beta-gallium monosulfide (space group #194), two-dimensional structure, 4 layers
functional: revPBE+D3
EA: 3.71 eV

rhombohedral GeSb₂Se₂Te₂ (space group #160), two-dimensional structure, 2 layers
functional: PW91
remark: doubtful
EA: 5.62 eV

monoclinic tungsten sulfide selenide (WSeS) (space group #12), two-dimensional structure, 2 layers
functional: PBE+D3(BJ)
EA: 3.76 eV

rhombohedral SnAsSe₃ (space group #148), two-dimensional structure, 1 layer
functional: rev-vdW-DF2
EA: 4.82 eV

W₂MoTe₂S₂Se₂, two-dimensional structure
functional: WC
EA: 3.78 eV

β-Si3N4 (space group P63/m), (0001) surface, 5.8 Å film
functional: rev-vdW-DF2
EA: 4.07 eV
experiment: Si3N4 (amorphous): electron affinity 2 eV

diamond (carbon), (111) slab, 18.6 Å film, hydrogen-capped
functional: HSE06@PBE
EA: 0.71 eV

Cr₂SOBr₂, two-dimensional structure
functional: rev-vdW-DF2
remark: doubtful
EA: 5.44 eV

(110)-oriented chalcopyrite magnesium silicon arsenide surface, 8.4 Å film
functional: PBE
EA: 4.28 eV

Ge5SiAsP5 (space group Cm), sheet, 2 layers
functional: LDA
remark: doubtful
EA: 4.34 eV

(112̄0)-oriented rhombohedral PbSnSe₂ surface (space group #166), 17.3 Å film
functional: PBE
EA: 3.92 eV

GeSiO4 (space group P21), (001) surface, 14.1 Å film
functional: PBE0@PBE
EA: 4.28 eV